Calculated properties

## La3YSb2 (space group Immm)
r2SCAN+rVV10 results
G-modulus: 29.6 GPa
E: 75.6 GPa
Poisson's ratio: 0.28
mass density: 6.50 g/cc
bulk modulus B: 56.0 GPa
A^U: 0.40

## GdPd2O4 (space group I4_1/a, tetragonal)
r²SCAN results
G-modulus: 60.9 GPa
E: 163 GPa
Poisson's ratio: 0.34
mass density: 8.53 g/cc
bulk modulus B: 169 GPa
A^U: 1.0